First-principles data

Q: What does PBE+D4 give for Al5In3Ga4As12 (P1) (remark: doubtful: it includes the strain energy of another functional's geometry)?
A: The mixing enthalpy with respect to Cm In2GaAs3 and Cm Al2GaAs3 is 4.387 meV atom⁻¹.